Task: estimate the r2SCAN, with a core hole result for monoclinic Cs2Zn2Te5 (space group C2/m) (element: Te).
Answer: site-averaged tellurium 3d5/2 XPS binding energy calculated with a core hole 572.28 eV and site-to-site spread in Te 3d5/2 binding energy (max − min) 1.32 eV